Simulation summary

With DFT-r2SCAN, we obtain for AgMnInTe3 (space group P1) (+3% biaxial strain in the (100) plane, other dimensions held) a mean distance to the nearest neighbour of 2.796 Å, a shortest distance from Ag to its first shell of neighbours of 2.832 Å and a longest distance from Ag to its first shell of neighbours of 2.904 Å.

Calculations on ZrPtF6 (space group R-3, no. 148) with DFT-PBEsol yield a mean distance to the nearest neighbour of 2.033 Å and a mean distance from the Pt site to its 6 nearest neighbours of 2.178 Å.

With DFT-r2SCAN, we obtain for ScNa2AsS4 (space group P2/m, no. 10) (on the lattice of Na2ScSbS4) a mean distance to the nearest neighbour of 2.712 Å and a mean distance from the As site to its 6 nearest neighbours of 2.637 Å.

Calculations on ordered HgSe0.5Te0.5 (space group R3m, no. 160) (on the lattice of Cd2SeTe) with DFT-r2SCAN yield a mean distance to the nearest neighbour of 2.721 Å and a mean distance from the Hg site to its 4 nearest neighbours of 2.750 Å.

Calculations on hexagonal LiO (+4.5% shear strain between [0001] and [11-20]) with DFT-r2SCAN yield a mean distance to the nearest neighbour of 1.768 Å, a shortest distance from O to its first shell of neighbours of 1.528 Å and a longest distance from O to its first shell of neighbours of 1.528 Å.

Calculations on GaIr2Hf (space group I4/mmm, no. 139) (-2.4% biaxial strain in the (001) plane, other dimensions held) with DFT-r2SCAN yield a mean distance to the nearest neighbour of 2.708 Å, a shortest distance from Hf to its first shell of neighbours of 2.708 Å and a longest distance from Hf to its first shell of neighbours of 2.890 Å.

Calculations on AlYO3 (space group R3c, no. 161) (on the lattice of BiAlO3) with DFT-r2SCAN yield a mean distance to the nearest neighbour of 1.997 Å and a mean distance from the Y site to its 6 nearest neighbours of 2.368 Å.

Calculations on ordered AlSb0.5As0.5 (space group P4/mmm, no. 123) (+2.4% uniaxial strain along [110], other dimensions held) with DFT-r2SCAN yield a mean distance to the nearest neighbour of 2.744 Å, a shortest distance from Al to its first shell of neighbours of 2.744 Å and a longest distance from Al to its first shell of neighbours of 2.834 Å.

With DFT-r2SCAN, we obtain for GaAl2PBi2 (space group P3m1, no. 156) (on the lattice of GaAl2PSb2) a mean distance to the nearest neighbour of 2.509 Å and a mean distance from the Bi site to its 4 nearest neighbours of 2.643 Å.

Calculations on MgGeP2 (space group I-42d, no. 122) (+0.75% shear strain between [100] and [001]) with DFT-HSE06 yield a mean distance to the nearest neighbour of 2.382 Å, a shortest distance from Ge to its first shell of neighbours of 2.328 Å and a longest distance from Ge to its first shell of neighbours of 2.334 Å.

With DFT-r2SCAN, we obtain for rutile SnO2 (+3% shear strain between [001] and [110]) a mean distance to the nearest neighbour of 2.057 Å, a shortest distance from O to its first shell of neighbours of 2.053 Å and a longest distance from O to its first shell of neighbours of 2.087 Å.

With DFT-r2SCAN, we obtain for Ti3C2N (space group I4/mmm) (on the lattice of Zr3C2N) a mean distance to the nearest neighbour of 2.326 Å and a mean distance from the Ti site to its 6 nearest neighbours of 2.336 Å.

With DFT-PBEsol, we obtain for PtIrSm (space group Imma, no. 74) (on the lattice of LaIrPt) a mean distance to the nearest neighbour of 2.865 Å and a mean distance from the Sm site to its 16 nearest neighbours of 3.221 Å.

Calculations on Sr3OSe2 (space group P-3m1, no. 164) (on the lattice of Sr3OS2) with DFT-HSE06 yield a mean distance to the nearest neighbour of 2.832 Å and a mean distance from the Se site to its 6 nearest neighbours of 2.982 Å.

Calculations on ordered PbS0.5Se0.5 (space group C2/m, no. 12) (-3% biaxial strain in the (001) plane, other dimensions held) with DFT-r2SCAN yield a mean distance to the nearest neighbour of 2.944 Å, a shortest distance from S to its first shell of neighbours of 2.916 Å and a longest distance from S to its first shell of neighbours of 3.002 Å.

Calculations on AlPt2Mg (space group P4/mmm, no. 123) (on the lattice of MgAu2Al) with DFT-r2SCAN yield a mean distance to the nearest neighbour of 2.785 Å and a mean distance from the Pt site to its 8 nearest neighbours of 2.785 Å.

With DFT-r2SCAN, we obtain for TiZr2VN4 (space group Cmmm, no. 65) (on the lattice of HfZr2TiN4) (remark: doubtful) a mean distance to the nearest neighbour of 2.236 Å and a mean distance from the V site to its 6 nearest neighbours of 2.278 Å.

Calculations on CoB (space group Cmcm, no. 63) (+3.38% shear strain between [010] and [100]) with DFT-r2SCAN yield a mean distance to the nearest neighbour of 1.941 Å, a shortest distance from B to its first shell of neighbours of 1.834 Å and a longest distance from B to its first shell of neighbours of 2.133 Å.

With DFT-r2SCAN, we obtain for YSi (space group Cmcm) (on the lattice of LuSi) a mean distance to the nearest neighbour of 2.651 Å and a mean distance from the Y site to its 7 nearest neighbours of 2.921 Å.

With DFT-r2SCAN, we obtain for fluorite-type Sn2Pt (+2.4% biaxial strain in the (110) plane, other dimensions held) a mean distance to the nearest neighbour of 2.836 Å, a shortest distance from Pt to its first shell of neighbours of 2.836 Å and a longest distance from Pt to its first shell of neighbours of 2.869 Å.

With DFT-r2SCAN, we obtain for ordered Sn0.4Si0.6 (space group R3m, no. 160) (on the lattice of Ge2Si3) a mean distance to the nearest neighbour of 2.354 Å and a mean distance from the Sn site to its 4 nearest neighbours of 2.421 Å.

With DFT-r2SCAN, we obtain for PbSiTeO6 (space group P312, no. 149) (on the lattice of PbGeTeO6) a mean distance to the nearest neighbour of 1.929 Å and a mean distance from the Si site to its 6 nearest neighbours of 1.828 Å.

Calculations on ordered TaTiGe0.5Si0.5 (space group P4mm, no. 99) (+1.5% shear strain between [110] and [001]) with DFT-r2SCAN yield a mean distance to the nearest neighbour of 2.608 Å, a shortest distance from Si to its first shell of neighbours of 2.601 Å and a longest distance from Si to its first shell of neighbours of 2.659 Å.

With DFT-r2SCAN, we obtain for Pd3Zn (space group Pm-3m) (+1.5% biaxial strain in the (001) plane, other dimensions held) a mean distance to the nearest neighbour of 2.758 Å, a shortest distance from Zn to its first shell of neighbours of 2.758 Å and a longest distance from Zn to its first shell of neighbours of 2.779 Å.

Calculations on CuCs (space group Pm-3m, no. 221) (on the lattice of CsAu) with DFT-r2SCAN yield a mean distance to the nearest neighbour of 3.706 Å and a mean distance from the Cu site to its 8 nearest neighbours of 3.706 Å.

With DFT-HSE06, we obtain for B1 YN (+1.2% shear strain between [001] and [110]) a mean distance to the nearest neighbour of 2.441 Å, a shortest distance from N to its first shell of neighbours of 2.441 Å and a longest distance from N to its first shell of neighbours of 2.441 Å.

Calculations on TlAgGeSe4 (space group I-4, no. 82) (on the lattice of AgInGeSe4) with DFT-r2SCAN yield a mean distance to the nearest neighbour of 2.462 Å and a mean distance from the Tl site to its 4 nearest neighbours of 2.695 Å.

Calculations on GaCu7 (space group Fm-3m, no. 225) (on the lattice of Cu7Si) with DFT-r2SCAN yield a mean distance to the nearest neighbour of 2.534 Å and a mean distance from the Ga site to its 12 nearest neighbours of 2.534 Å.

With DFT-r2SCAN, we obtain for ordered AlP0.5Sb0.5 (space group R3m, no. 160) (on the lattice of Ga2PSb) a mean distance to the nearest neighbour of 2.457 Å and a mean distance from the Al site to its 4 nearest neighbours of 2.516 Å.

Calculations on Ga6AsP2Sb3 (space group C2/m) (on the lattice of In6AsP2Sb3) with DFT-r2SCAN yield a mean distance to the nearest neighbour of 2.654 Å and a mean distance from the Ga site to its 6 nearest neighbours of 2.923 Å.

Calculations on AlPt2Sc (space group P63/mmc, no. 194) (on the lattice of ScPt2Sn) with DFT-r2SCAN yield a mean distance to the nearest neighbour of 2.731 Å and a mean distance from the Al site to its 6 nearest neighbours of 2.670 Å.

With DFT-r2SCAN, we obtain for Y3Si2N3O4 (space group I-4m2, no. 119) (on the lattice of La3Si2N3O4) a mean distance to the nearest neighbour of 2.067 Å and a mean distance from the Y site to its first shell of neighbours of 2.630 Å.